Task: estimate the PBEsol result for Ag_Al at the (211) twin boundary in θ-CuAl2 (one segregated atom for every 0.74 nm² of boundary) (remark: not checked against measurements).
Answer: lowest segregation energy, referenced to a substitutional site in bulk CuAl2 (negative values favour segregation) -0.36 eV